First-principles data

When a B self-interstitial in cubic BN (overall spin moment 0 μB when the defect charge is +3, 1 μB when it is +2) is calculated with DD-r2SCAN (remark: one charge is never the lowest (negative U); from an extrapolated curve; such values missed their lab check), the Franck–Condon relaxation energy in charge state +2 after a vertical transition from charge state +3 is 2.85 eV.
We ran DFT-r2SCAN on Re in solid solution in Ta₂C (P-3m1, no. 164) (element-rich limits at μi = μi(pure element) or where a vacancy formation energy reaches zero, other compounds neglected) (remark: this method missed its lab check; this route is in doubt) and found that its activation energy for Ta-vacancy-mediated diffusion at equilibrium under Ta-rich conditions, referenced to the most stable site is 9.01 eV and its equilibrium activation energy for diffusion by the Ta vacancy mechanism, relative to its most stable site (C-rich limit) is 7.91 eV.
We ran DFT-PBEsol on a supported 3-atom Ag cluster on adsorbate-free C54-TiSi₂(001) (lowest-energy configuration found, surface reaction allowed) (remark: the same calculation in r2SCAN+rVV10 missed its lab check; may include a change of the surface itself; it reacts with the surface, and a lower structure may well be missing; the thin slab distorts; the surface is metastable, as it has a lower form) and found that its binding energy per atom relative to isolated adatoms (positive = bound) is -0.21 eV, its energy per metal atom referenced to the bulk phase of the metal is 0.26 eV and its per-atom atomisation energy of the adsorbed cluster into gas-phase atoms, leaving the clean slab is 2.83 eV.
We ran harmonic transition-state theory on RPBE//rev-vdW-DF2 on the elementary step CCHCHCHC* → CCHCCHC* + H* on the Si-terminated (210) surface of TiSi (cell with b < c < a) and found that its log10 k_fwd (s⁻¹) at 200 °C is 1.7, its log10 k_fwd (s⁻¹) at 300 °C is 3.7, its log10 k_fwd (s⁻¹) at 400 °C is 5.1 and its log10(k_rev/s⁻¹) at 300 °C, per site at unit coverages is 6.9.
When an ordered alloy with platinum at a site fraction x = 1/16 on the ruthenium sublattice of Ru (P6₃/mmc, no. 194) (neutral Ru₁₅Pt supercell, space group P-6m2) is calculated with RPBE, the mean lattice parameter ⟨a⟩ (host-cell basis) is 2.740 Å and the c_avg (host-cell basis) is 4.328 Å.
We ran optB86b-vdW on r2SCAN geometries on Al in an interstitial position in Ni₃Si (Pm-3m, no. 221) (remark: not checked against measurements; a lower, disordered structure isn't counted; it pushes an atom of Ni off its site) and found that its heat of solution of Al from bulk aluminum is 2.64 eV.
When Ca and Si co-doped wurtzite AlN (16.7% and 16.7% of cation sites, respectively) ((0001)-oriented film at -3% epitaxial strain, biaxial, one Al₃₂Ca₈Si₈N₄₈ special quasirandom structure, uniform switching through the hexagonal layered (h-BN-type) phase) is calculated with r2SCAN+rVV10, the mean anion displacement between the two polarization states, relative to the cations is 1.294 Å and the effective anion charge averaged over the switching path is -2.91 e.
We ran r2SCAN+rVV10//rev-vdW-DF2 on the reaction HCOOH* → HCO* + OH* on Mo(321) precovered with 1.8 acac per nm² (1.67 nm² cell, acac: acetylacetonate) (remark: the same calculation in rev-vdW-DF2 missed its lab check on clean surfaces' barriers; the layer has a lower arrangement that the search missed; the clean surface's cell may differ in width) and found that its ΔEa,app (covered − clean), with gas-phase reference states is 0.04 eV.
We ran optB88-vdW//rev-vdW-DF2 on the formation of CH₂C(CH₂)N* and CHC* from CH₂C(CH₂)NCHC* on the Si-terminated (111) face of NiSi₂ precoated with silicon at 15.6 at./nm² (in-plane cell area 1.15 nm²) (remark: the same calculation in rev-vdW-DF2 missed its lab check on clean surfaces' barriers; the barrier may be too high, as the path starts above the reactants' lowest state; the surface itself rearranges) and found that its ΔEa,app (covered − clean), with gas-phase reference states is 0.31 eV.
We ran DD-PBE0 on HSE06 geometries on Au replacing Ga in GaAs (charge 0, spin 1, about C3v symmetry, nucleus: Au with 4 As at 2.47 to 2.53 Å, part of the defect and with the most spin) (remark: the ground state is unsure; sensitive to the k-mesh) and found that its local spin population from Voronoi analysis is 0.300 electrons.
We ran DFT (LDA) on Dy-substituted GaN in the rocksalt structure (Dy cation-site fraction 4.17%) (stress-free, Ga₄₆Dy₂N₄₈ SQS supercell, one configuration) (remark: not checked against measurements) and found that its cell parameter a is 4.219 Å.
When the reaction H2* + Cl* → HCl* + H* on Al-terminated Ni2Al3(10-11) is calculated with harmonic transition-state theory on rev-vdW-DF2 (remark: this method missed its lab check on barriers), the log10 of the forward reaction rate per site in s⁻¹ at unit coverages and 200 °C is -4.8, the log10 of the forward reaction rate per site in s⁻¹ at unit coverages and 300 °C is -2.3, the log10 of the forward reaction rate per site in s⁻¹ at unit coverages and 400 °C is -0.6 and the log10(k_rev/s⁻¹) at 300 °C, per site at unit coverages is 11.8.
We ran r2SCAN-D4//ωB97X-D3(BJ) on the pre-reaction complex for the gas-phase abstraction reaction CoH(PF₃)₄ + CH₃ → Co(PF₃)₄ + CH₄ (spin multiplicity 2) (remark: not checked against measurements) and found that its H − H(separated reactants) at 298 K is -6.5 kJ mol⁻¹.
When Na on Al's site in α-Al2O3 (R-3c) (charge +1, C3 symmetry, atom: the defect's Na, with 6 O as neighbours) is calculated with DFT-r2SCAN (remark: the ground state's spin is unsure; a nearby empty level may soften the modes too much), the largest wavenumber from the one-atom partial Hessian (rest of the lattice frozen) is 362 cm^-1, the second-highest vibrational wavenumber from the single-atom partial Hessian (all other atoms frozen) is 361 cm^-1 and the single-atom vibrational frequency in the softest direction with all other atoms frozen is 280 cm^-1.
When W on Ga's site with added H near the interface of amorphous Al2O3 on β-Ga2O3(-201) (7.0 Å from interface 1 on the β-Ga₂O₃ side) is calculated with DFT-HSE06 (remark: one site in one model; this method missed its lab check), the a_iso (183W, atom with the most spin, q = 0) is -159.4 MHz.
When atomic F adsorbed on Al/Cu-terminated θ-CuAl2(101) is calculated with optB88-vdW//rev-vdW-DF2 (remark: the same calculation in rev-vdW-DF2 missed its lab check), the chemisorption or physisorption energy (negative if bound) is -5.45 eV and the ΔE_form (ref. HF(g) and H₂(g)) is -1.66 eV.
We ran optB86b-vdW on a bilayer of GaSe-type Ga2SSe (Se-Ga-Ga-S from the bottom) on PtSe2 sliding from AbC AccA to AbC BaaB stacking (atomic planes listed from the bottom, A/B/C for anions, layers strained to share one in-plane unit cell) (remark: not checked against measurements; sensitive to the choice of valence shells) and found that its interlayer binding energy (in AbC BaaB stacking) is 20.62 meV/Å², its ΔEs per unit cell, starting from AbC BaaB stacking is 18.90 meV per unit cell, its sliding barrier per area (out of AbC BaaB stacking) is 1.597 meV/Å², its ΔE_slide out of AbC AccA stacking is 16.22 meV per unit cell and its peak interlayer shear stress (out of AbC BaaB stacking) is 365 MPa.
When gaseous VPhCl3 (name: trichloro(phenyl)vanadium) is calculated with B2GP-PLYP-D3(BJ)//ωB97X-D3(BJ) (remark: not checked against measurements), the vertical IP is 7.75 eV, the adiabatic ionisation energy is 7.61 eV, the electron affinity at the fixed neutral geometry is 2.77 eV and the adiabatic electron affinity is 3.23 eV.
When the etch step (*O)SiF3 + H2O(g) → *OH + SiF3(OH)(g) (H2O breaking the last Si-O back bond; once the site has reacted with 2 HF) on amorphous SiO₂ with a surface concentration of 1.4 free –OH sites/nm² (Si site with initial Si-F bond lengths of 1.56, 1.57 and 1.58 Å and Si-O of 1.59 Å, cleavage of the 1.59 Å bond, 1.45 nm² surface cell) is calculated with r2SCAN+rVV10 (remark: one patch of a glass that a learned potential made; one site of one small amorphous model; the surface is metastable, as it has a lower form), the ΔZPE‡ (relative to the adsorbed state) is -0.14 eV, the zero-point energy correction to the TS energy with respect to the isolated reactants is -0.01 eV, the zero-point vibrational energy (ZPVE) correction to the pre-reaction adsorption energy is 0.13 eV and the zero-point energy correction to the reaction energy from separated reactants to separated products is 0.03 eV.
We ran RPBE on r2SCAN+rVV10 geometries on an MFM capacitor at V = 0 (film: Pca21 HfO₂ (001), both electrodes: W (110)) (8 cation planes thick, bcc W strained to fit the film, abrupt single-domain model, polarization counted from cubic fluorite, with 1/2 O added for each outermost cation at its top interface, at the bottom electrode) (remark: the same calculation in r2SCAN+rVV10 missed its lab check; includes any change in the interface's bonding) and found that its switching-induced shift of the electron injection barrier (P away from minus toward the electrode) is -0.47 eV.
We ran r2SCAN with HSE06 band edges on Br on O's site in Dy2O3 (Ia-3) (remark: a further charge may be stable; this method missed its lab check) and found that its upper limit of the stable charge-state range is 1 e and its minimum stable charge state is 0.00 e.
When a C atom (in C9H15Pt; bonded to 3 C and Pt) of the adsorbed product of the step Pt(MeCp)Me3 → C9H15Pt* + H* (Pt(MeCp)Me3 dissociates at a C-H bond of the ring's methyl) on Pt(111) surface with a 1/4 ML (2×2) oxygen overlayer in fcc hollow sites (surface coverage 0.94 nm⁻²) is calculated with PBEsol ΔSCF on r2SCAN+rVV10 geometries (remark: its lab check passed, but had no case like this; the program warned about the relaxation's electronic state; the product may have lower forms), the C 1s core-level binding energy (CLBE, Fermi-level reference, aligned to one measured peak) is 284.56 eV.
When the reaction BH2* + H* → BH* + H2(g) (elimination from an adsorbed fragment; the group's H leaves with the other site's H) at neighbouring atoms of two dimers in one row (Si-BH2 and Si-H) on otherwise hydrogen-covered silicon (001)-(2×1) surface (A = 2.36 nm² per surface cell) is calculated with ωB97M-V//r2SCAN+rVV10 (remark: not checked against measurements), the net reaction energy to the desorbed, separated products is 1.32 eV.
We ran DFT-HSE06 on Mo replacing Zn in cubic ZnS and found that its r_min(Mo–S), charge state q = +2 is 2.31 Å, its off-centre displacement of the Mo atom at charge +2 is 0.06 Å, its r_min(Mo–S), charge state q = +1 is 2.36 Å, its off-centre displacement of the Mo atom at charge +1 is 0.12 Å, its r_min(Mo–S), charge state q = -1 is 2.45 Å and its off-centre displacement of the Mo atom at charge -1 is 0.16 Å.